DFT results

Q: What does r2SCAN+rVV10 give for MeNHNH2 adsorbed on bare Cu(111) (coverage 1.14 per nm², intact)?
A: The shortest adsorbate–surface N–Cu distance is 2.13 Å, the largest change in d(N–N) from the free to the adsorbed molecule is 0.021 Å and the largest change in d(C–N) from the free to the adsorbed molecule is 0.013 Å.